| compound | space group | functional | remark | enthalpy of mixing ΔH$_{mix}$ from the Cm end members Tl$_{3}$Ga$_{3}$Se$_{4}$Te$_{2}$ and Tl$_{3}$Al$_{3}$Se$_{4}$Te$_{2}$ [meV/atom] |
|---|---|---|---|---|
| Ga$_{2}$AlTl$_{3}$Se$_{4}$Te$_{2}$ | No. 8 | HSE06+D3(BJ) | doubtful: it includes the strain energy of another functional's geometry | 2.751 |
| GaAl$_{2}$Tl$_{3}$Se$_{4}$Te$_{2}$ | No. 8 | r²SCAN+D3(BJ) | - | -19.26 |